{"compound": "α-cristobalite SiO2(101) with 4.9 F per nm², after adsorbing 0.6 HF per nm²", "system": "removal of one surface atom as SiF4(g), 1.63 nm² cell", "method": "r²SCAN+rVV10", "remark": "not checked against measurements; a rebuilt layer, which a real surface needn't reach; an upper bound", "minimum removal energy over the sites sampled, any ligands coming from the surface [eV]": 5.19}